First-principles data

## BeSiAsP (010) [Cc, no. 9], BeP-terminated, with SiAs beneath
r²SCAN results
out-of-plane displacement of outer phosphorus atoms (positive away from the slab centre): 0.04 angstrom
out-of-plane displacement of outer beryllium atoms (positive away from the slab centre): -0.45 angstrom

## 3C-carborundum, Ge on the C site
r2SCAN with HSE06 band edges results
remark: further charges may be stable
(0/+1) charge transition level above the VBM: 0.67 eV
(0/+1) charge transition level below the CBM: 1.56 eV

## Al₀.₇₅Ti₀.₂₅N [P6₃mc, no. 186], random substitutional alloy
r²SCAN results
volume: 10.8 Å3/atom

## VRuAs [F-43m], (110) surface, ending in VRuAs over VRuAs
r²SCAN results
surface energy σ: 2.07 J m⁻²